Simulation summary

L12 TiPd3 (Pm-3m), V substituting for Ti, 1 in 8 / r2SCAN+D3(BJ) (remark: doubtful) / electronic DOS in a window of about ±0.4 eV centered on the Fermi energy: 0.315 states/eV per atom / net spin magnetic moment per cell: 2.024 Bohr magnetons
PdAgS4 (010) surface (P2/c), film thickness 11.6 Å / N12 / electronic DOS in a window of about ±0.2 eV centered on the Fermi energy: 0.615 states/eV per atom